First-principles data

- V_O with added H near the a-ZrO2/a-Al2O3 interface, 1.8 Å deep in a-ZrO2, measured from interface 1: HISS (remark: one site in one model; the passivant doesn't stay bonded at the defect; its depth differs with its charge; the same calculation in HSE06 missed its lab check) Fermi level above the amorphous ZrO2 VBM at which charge states +3 and +1 have equal formation energy 3.47 eV